Simulation summary

Formula  Case  Method  Length of the defect's H-O bond [angstrom]  H···A distance (A = nearest acceptor faced by the defect H, here O) [angstrom]
zircon (ZrSiO4)  V(Si)–H(i) pair, charge state -3, C1 symmetry, close to Cs  HSE06 at r2SCAN's lattice  0.975  2.082